Simulation summary

substitutional Ga replacing one Ti atom at a depth of 4.2 Å beneath the TiN(100) surface by rev-vdW-DF2 (remark: this method missed its lab check on pure metals) → substitution energy E_sub with GaH₃ gas minus 3/2 H₂ as the Ga reservoir and solid Ti as the Ti reservoir 2.98 eV
Pt in place of one Si atom 5.1 Å below the Si-terminated C49-TiSi2(021) surface, axes a < c < b by rev-vdW-DF2 (remark: this method missed its lab check on pure metals; the real surface would probably be partly covered by its own adatoms) → energy to replace one silicon atom with platinum using the elemental solids as reservoirs -0.24 eV
B_Al defect in the topmost plane of the Al-terminated (100) surface of NiAl by rev-vdW-DF2 (remark: this method missed its lab check on pure metals; the clean slab may be magnetic) → substitution energy E_sub with BH₃ gas minus 3/2 H₂ as the B reservoir and solid Al as the Al reservoir -0.03 eV
substitutional Be on the W site in amorphous W₂C, arithmetic mean over sites by r²SCAN (remark: not checked against measurements; a learned potential made the glass) → energy of substitution with Be and W chemical potentials taken from the bulk elements 0.05 eV
substitutional Ru at the Ti site 0.8 Å below the Si/Ti-terminated TiSi(210) surface, b shortest, a longest axis (b < c < a) by r²SCAN+rVV10 on rescaled rev-vdW-DF2 geometries (remark: the same calculation in rev-vdW-DF2 missed its lab check on pure metals) → energy to replace one titanium atom with ruthenium using the elemental solids as reservoirs 0.81 eV, energy of segregation from the corresponding site 5.1 Å deep to this site (negative if favorable) -0.61 eV
single Ir_Si defect 2.5 Å beneath the Si-terminated t-WSi₂(112) surface by rev-vdW-DF2 (remark: this method missed its lab check on pure metals) → energy to replace one silicon atom with iridium using the elemental solids as reservoirs 1.56 eV, energy of segregation from the corresponding site 4.4 Å deep to this site (negative if favorable) -0.73 eV
Zr in place of one Ti atom 1.1 Å below the Si/Ti-terminated Ti5Si3(0001) surface by BEEF-vdW on rescaled rev-vdW-DF2 geometries (remark: the same calculation in rev-vdW-DF2 missed its lab check on pure metals) → energy to replace one titanium atom with zirconium using the elemental solids as reservoirs 0.30 eV, energy of segregation from the corresponding site 3.8 Å deep to this site (negative if favorable) -0.41 eV
single zirconium solute atom on a substitutional site 2.1 Å below the (111) surface of copper by r²SCAN+rVV10 on rescaled rev-vdW-DF2 geometries (remark: the same calculation in rev-vdW-DF2 missed its lab check on pure metals) → energy to replace one copper atom with zirconium using the elemental solids as reservoirs 0.55 eV, energy of segregation from the corresponding site 4.1 Å deep to this site (negative if favorable) -0.16 eV